Compound; Space group; Functional; Result
SrPd2Zn3; Cmcm; r²SCAN; "imaginary dielectric function ε_2 (interband only) at 0.5 eV 112; imaginary dielectric function ε_2 (interband only) at 0.75 eV 52; imaginary dielectric function ε_2 (interband only) at 1 eV 34; imaginary dielectric function ε_2 (interband only) at 1.25 eV 25; imaginary dielectric function ε_2 (interband only) at 1.5 eV 19; imaginary dielectric function ε_2 (interband only) at 2 eV 11"
Mg3WRh4; I4/mmm; r²SCAN; "imaginary dielectric function ε_2 (interband only) at 3 eV 20; imaginary dielectric function ε_2 (interband only) at 5 eV 8.5"